DFT results

DFT (r2SCAN) gives CaPd4Si12 in Im-3, cubic a first-neighbor distance r(Si–Si) of 2.37 Å, a shortest Pd–Si distance of 2.43 Å and a shortest Ca–Si distance of 3.24 Å.
r²SCAN+rVV10 predicts that Br4LiNaPb in Imma, orthorhombic has a shortest Li–Br distance of 2.53 Å, a shortest Na–Br distance of 2.93 Å and a shortest Pb–Br distance of 3.00 Å.
DFT (r2SCAN) predicts that AlPt2SiSr in I-4m2, tetragonal has a shortest Pt–Al distance of 2.47 Å, a shortest Pt–Si distance of 2.47 Å and a shortest Sr–Pt distance of 3.31 Å.
r²SCAN+U gives CsPuHCl6 in P1 a shortest H–Cl distance of 1.35 Å, a shortest Pu–Cl distance of 2.54 Å and a shortest Cs–Cl distance of 3.57 Å.
DFT (r2SCAN) predicts that Ga2La5Sn in I4/mcm, tetragonal has a first-neighbor distance r(Ga–Ga) of 2.93 Å, a shortest La–Ga distance of 3.22 Å and a shortest La–Sn distance of 3.47 Å.
DFT (r2SCAN) gives HfPd2Zn2 in C2/c a shortest Pd–Zn distance of 2.68 Å and a shortest Hf–Pd distance of 2.75 Å.
DFT (r2SCAN) gives Ca2Pt5Si3 in Ibam, orthorhombic a shortest Pt–Si distance of 2.33 Å and a shortest Ca–Pt distance of 3.09 Å.
DFT (r2SCAN) predicts that Ti4Fe3Ru in P4/mmm has a shortest Ti–Fe distance of 2.56 Å and a shortest Ti–Ru distance of 2.62 Å.
r²SCAN+rVV10 gives Bi3Cl4GdO4 in Pmm2, orthorhombic a shortest Bi–O distance of 2.26 Å, a shortest Gd–O distance of 2.34 Å, a shortest Gd–Cl distance of 2.91 Å and a shortest Bi–Cl distance of 3.07 Å.
r²SCAN+rVV10 gives K4Sr2TiAs4 in Cc a shortest Ti–As distance of 2.46 Å, a shortest Sr–As distance of 3.13 Å and a shortest K–As distance of 3.20 Å.
DFT (r2SCAN) gives NaSi2O4(OH)·H2O in Fdd2, orthorhombic a shortest H–O distance of 0.97 Å, a shortest Si–O distance of 1.58 Å and a shortest Na–O distance of 2.31 Å.
r²SCAN+rVV10 predicts that Au2BiLa in P63/mmc, hexagonal has a first-neighbor distance r(Au–Au) of 2.78 Å, a shortest Au–Bi distance of 3.00 Å and a shortest La–Au distance of 3.16 Å.
r²SCAN+U gives CaCu3Ga2Ru2O12 in C2/m a shortest Cu–O distance of 1.93 Å, a shortest Ru–O distance of 1.94 Å, a shortest Ga–O distance of 1.95 Å and a shortest Ca–O distance of 2.59 Å.
DFT (r2SCAN) gives Bi2CaO8Ta in Cmmm, orthorhombic a shortest Ta–O distance of 1.96 Å, a shortest Bi–O distance of 2.14 Å and a shortest Ca–O distance of 2.25 Å.
r²SCAN+rVV10 predicts that AcPmS3 in Pnma, orthorhombic has a shortest Pm–S distance of 2.84 Å and a shortest Ac–S distance of 2.96 Å.
DFT (r2SCAN) gives AuNi2Pd6 in C2/m, monoclinic a first-neighbor distance r(Ni–Ni) of 2.58 Å, a shortest Ni–Pd distance of 2.59 Å and a shortest Pd–Au distance of 2.78 Å.